{"formula": "adsorbate-free TiN(100) versus a-Si₃N₄ with coverages of 4.3 NH₂ nm⁻² and 4.3 NH nm⁻²", "case": "initial uptake of (2,4-dimethylpentadienyl)(ethylcyclopentadienyl)ruthenium after the inhibitor 3-hexyne (100 Pa; a full layer wherever it stays), precursor partial pressure 10 Pa", "xc": "transition-state theory on optB88-vdW//r2SCAN+rVV10 (no better than guessing on published processes)", "remark": "r2SCAN+rVV10 missed its lab check on sticking probabilities; first steps on ideal surfaces, not a film's selectivity; one patch of a glass that a learned potential made; the slab has a lower form; this approach missed its lab check on selectivity; uptake on Si3N4 may be too low; uptake on TiN(100) is rough", "log10 of the uptake rate on TiN(100) over that on Si3N4 (250 °C)": -33.2, "log10 of the uptake rate on TiN(100) over that on Si3N4 (350 °C)": -28.8}